Computed values

[r2SCAN with semicore states] amorphous In-Ga-O with In:Ga = 3:1, O atom (bonded to 4 In at 2.10 to 2.47 Å), non-defective cell, melt-quench realization 1 (remark: such values missed their lab check; a learned potential made the glass): ¹⁷O NMR quadrupolar coupling parameter C_Q = 0.93 MHz